Q: What does SevenNet-0 (machine-learned potential) give for a neutral Tl interstitial in TlI (I4/mmm) (under +1% of biaxial strain in the (001) plane, 32-atom cell, I-rich)?
A: The E_f is 1.60 eV.

Task: estimate the GGA-PBE result for a neutral native tungsten interstitial (W_i) in WCoSi4 (P4/mmm) (24-atom host supercell, chemical potentials taken from the elemental phases) (remark: doubtful: it includes the strain energy of another functional's geometry).
Answer: E_f 1.18 eV

Q: What does DFT-LDA give for a neutral tellurium monovacancy (V_Te) (site 4 of 7) in ScGeBi3Te7 (P3m1) (36-atom host supercell, chemical potentials taken from the elemental phases) (remark: doubtful: it includes the strain energy of another functional's geometry)?
A: The E_f is 1.52 eV.

Task: estimate the GGA-PBE result for a neutral oxygen monovacancy (V_O) (4-fold site) in ordered Zr0.75Ti0.25O2 (I-42m) (24-atom host supercell, chemical potentials taken from the elemental phases) (remark: doubtful: it includes the strain energy of another functional's geometry).
Answer: E_f 5.34 eV

Task: estimate the GGA-PBEsol result for a neutral Au vacancy in Au2Ag (P-3m1) (27-atom cell, Ag-rich).
Answer: E_f 0.81 eV

Task: estimate the r²SCAN result for a neutral O vacancy (next to 2 Ru) in K2RuMoO6 (P4/mmm) (30-atom cell, from the pure elements).
Answer: E_f 3.41 eV

Q: What does PET-OMAD-S (machine-learned potential) give for a neutral phosphorus monovacancy (V_P) (site 2 of 3) in ordered GaP0.5As0.5 (Pm) (24-atom host supercell, chemical potentials taken from the elemental phases)?
A: The E_f is 2.98 eV.

Task: estimate the GGA-PBEsol result for a neutral indium monovacancy (V_In) (site 2 of 2) in ordered CuIn0.75Ga0.25O2 (P-3m1) (48-atom host supercell, chemical potentials taken from the elemental phases).
Answer: E_f 6.07 eV

Task: estimate the DFT-LDA result for a neutral sulfur-on-selenium antisite (S_Se) in TaWS3Se (P3m1) (24-atom host supercell, chemical potentials taken from the elemental phases) (remark: doubtful: it includes the strain energy of another functional's geometry).
Answer: E_f -0.57 eV

Task: estimate the MACE-MPA-0 (machine-learned potential) result for a neutral oxygen monovacancy (V_O) (site 3 of 4) in mullite-type Bi2Al4O9 (30-atom host supercell, chemical potentials taken from the elemental phases).
Answer: E_f 5.35 eV

Q: What does MACE-MPA-0 (machine-learned potential) give for a neutral magnesium monovacancy (V_Mg) (next to 6 Mg and 6 Sn) in magnesium stannide (Mg2Sn) (P-62m) (36-atom cell, Sn-rich growth conditions)?
A: The E_f is 0.29 eV.

Q: What does GGA-PBEsol give for a neutral boron monovacancy (V_B) in dolomite-type BaB2TiO6 (R-3) (30-atom host supercell, chemical potentials taken from the elemental phases)?
A: The E_f is 10.28 eV.